First-principles data

According to B2GP-PLYP-D3(BJ)//ωB97X-D3(BJ), the gas-phase dissociation ClNO2 → ClNO + O (remark: not checked against measurements) has a bond dissociation energy at 0 K of 2.96 eV.
At the ωB97M-V//ωB97X-D3(BJ) level, the gas-phase dissociation TiMeF2 → TiMeF + F (remark: not checked against measurements) shows a bond dissociation energy at 0 K of 6.40 eV.
At the B2GP-PLYP-D3(BJ)//ωB97X-D3(BJ) level, the gas-phase bond fission of SF4Cl yielding SF3Cl + F (remark: not checked against measurements) shows a bond dissociation energy at 0 K of 1.81 eV.
At the ωB97M-V//ωB97X-D3(BJ) level, the gas-phase dissociation NbF3 → NbF2 + F (remark: not checked against measurements; a ground state's spin is unsure) shows a bond dissociation energy at 0 K of 5.72 eV.
At the r²SCAN-D4//ωB97X-D3(BJ) level, the gas-phase dissociation SnEtCl → SnCl + C2H5 (remark: not checked against measurements) shows a bond dissociation energy at 0 K of 1.94 eV.
According to r²SCAN-D4//ωB97X-D3(BJ), the gas-phase dissociation SiF(NMe2) → Si(NMe2) + F (remark: not checked against measurements) has a bond dissociation energy at 0 K of 6.21 eV.
According to CCSD(T)//ωB97X-D3(BJ), the gas-phase bond fission of SiF2ClBr yielding SiF2Br + Cl (remark: not checked against measurements) has a bond dissociation energy at 0 K of 4.88 eV.
According to r²SCAN-D4//ωB97X-D3(BJ), the gas-phase dissociation ReO(NMe2) → Re(NMe2) + O (remark: not checked against measurements) has a bond dissociation energy at 0 K of 7.41 eV.
At the ωB97M-V//ωB97X-D3(BJ) level, the gas-phase bond fission of IrOBr3 yielding IrBr3 + O (remark: not checked against measurements) shows a bond dissociation energy at 0 K of 3.80 eV.
According to PBE0-D3(BJ)//ωB97X-D3(BJ), the gas-phase dissociation dmap → (CH3)2NCH2CHO + CH3 (parent molecule: 1-dimethylamino-2-propoxyl radical) (remark: not checked against measurements) has a bond dissociation energy at 0 K of 0.64 eV.
At the PBE0-D3(BJ)//ωB97X-D3(BJ) level, the gas-phase dissociation BH2(NHMe) → BH(NHMe) + H (remark: not checked against measurements) shows a bond dissociation energy at 0 K of 4.34 eV.
According to PBE0-D3(BJ)//ωB97X-D3(BJ), the gas-phase bond fission of MoF2(OH) yielding MoF(OH) + F (remark: not checked against measurements) has a bond dissociation energy at 0 K of 5.39 eV.
At the PBE0-D3(BJ)//ωB97X-D3(BJ) level, the gas-phase dissociation Cu(NH2) → Cu + NH2 (remark: not checked against measurements) shows a bond dissociation energy at 0 K of 2.39 eV.
According to B2GP-PLYP-D3(BJ)//ωB97X-D3(BJ), the gas-phase dissociation B(O)H → BO + H (remark: not checked against measurements) has a bond dissociation energy at 0 K of 4.72 eV.
At the B2GP-PLYP-D3(BJ)//ωB97X-D3(BJ) level, the gas-phase dissociation GeMe3(CH2Ph) → GeMe3 + CH2Ph (remark: not checked against measurements; spin-contaminated) shows a bond dissociation energy at 0 K of 3.15 eV.
According to CCSD(T)//ωB97X-D3(BJ), the gas-phase dissociation AlH(OMe) → Al(OMe) + H (remark: not checked against measurements) has a bond dissociation energy at 0 K of 1.41 eV.
At the PBE0-D3(BJ)//ωB97X-D3(BJ) level, the gas-phase dissociation As2 → As + As (parent molecule: diarsenic) (remark: not checked against measurements) shows a bond dissociation energy at 0 K of 3.72 eV.
At the r²SCAN-D4//ωB97X-D3(BJ) level, bond scission in a free W(OH)4 molecule to form W(OH)3 and OH (remark: not checked against measurements; a ground state's spin is unsure) shows a bond dissociation energy at 0 K of 4.44 eV.
At the CCSD(T)//ωB97X-D3(BJ) level, the gas-phase dissociation GaCl(OMe) → Ga(OMe) + Cl (remark: not checked against measurements) shows a bond dissociation energy at 0 K of 2.07 eV.
According to r²SCAN-D4//ωB97X-D3(BJ), the gas-phase dissociation GeFBr → GeBr + F (remark: not checked against measurements) has a bond dissociation energy at 0 K of 5.38 eV.
According to PBE0-D3(BJ)//ωB97X-D3(BJ), the gas-phase dissociation MoO(OMe)2 → Mo(OMe)2 + O (remark: not checked against measurements; a ground state's spin is unsure) has a bond dissociation energy at 0 K of 6.74 eV.
According to PBE0-D3(BJ)//ωB97X-D3(BJ), the gas-phase dissociation Zr(CH2Ph)Cl3 → ZrCl3 + CH2Ph (remark: not checked against measurements) has a bond dissociation energy at 0 K of 2.64 eV.
According to CCSD(T)//ωB97X-D3(BJ), the gas-phase bond fission of CF3OH yielding CF2OH + F (parent molecule: trifluoromethanol) (remark: not checked against measurements) has a bond dissociation energy at 0 K of 5.47 eV.
According to r²SCAN-D4//ωB97X-D3(BJ), the gas-phase dissociation GaMe3(SMe2) → GaMe3 + Me2S (remark: not checked against measurements) has a bond dissociation energy at 0 K of 0.60 eV.
According to PBE0-D3(BJ)//ωB97X-D3(BJ), the gas-phase dissociation WO2(NMe2) → WO2 + NMe2 (remark: not checked against measurements) has a bond dissociation energy at 0 K of 4.30 eV.
At the B2GP-PLYP-D3(BJ)//ωB97X-D3(BJ) level, the gas-phase dissociation AlMeCl → AlMe + Cl (remark: not checked against measurements) shows a bond dissociation energy at 0 K of 3.62 eV.
According to r²SCAN-D4//ωB97X-D3(BJ), the gas-phase bond fission of MoHF2 yielding MoHF + F (remark: not checked against measurements) has a bond dissociation energy at 0 K of 5.36 eV.
According to PBE0-D3(BJ)//ωB97X-D3(BJ), the gas-phase bond fission of SiFBr2I yielding SiFBrI + Br (remark: not checked against measurements) has a bond dissociation energy at 0 K of 3.78 eV.
According to r²SCAN-D4//ωB97X-D3(BJ), the gas-phase dissociation GaMe(NH3) → GaMe + NH3 (remark: not checked against measurements) has a bond dissociation energy at 0 K of 0.36 eV.
According to B2GP-PLYP-D3(BJ)//ωB97X-D3(BJ), the gas-phase dissociation CrMe → Cr + CH3 (remark: not checked against measurements) has a bond dissociation energy at 0 K of 1.89 eV.
According to B2GP-PLYP-D3(BJ)//ωB97X-D3(BJ), the gas-phase dissociation TeMe2 → TeMe + CH3 (remark: not checked against measurements) has a bond dissociation energy at 0 K of 2.14 eV.
At the PBE0-D3(BJ)//ωB97X-D3(BJ) level, the gas-phase dissociation AlH3(thf) → AlH3 + THF (thf: tetrahydrofuran) (remark: not checked against measurements) shows a bond dissociation energy at 0 K of 1.04 eV.